DFT results

| Formula | Case | Theory | Remark | C_Q(¹⁷O) [MHz] |
|---|---|---|---|---|
| amorphous InGaZnO4 of low density (4.75 g/cm³) | O atom (bonded to 1 In, 1 Ga and 1 Zn; 3.06 Å from the defect) at interstitial H (charge -1; as a hydroxyl; nearest metals Ga at 2.4 Å, Zn at 2.6 Å, In at 2.6 Å, Ga at 3.0 Å and Ga at 3.1 Å) | HSE06 on r²SCAN geometries | such values missed their lab check; a learned potential made the glass; metals trap two of the electrons, and in HSE06 such forms are almost never as stable as charge +1; includes a lasting rearrangement of the glass | 4.14 |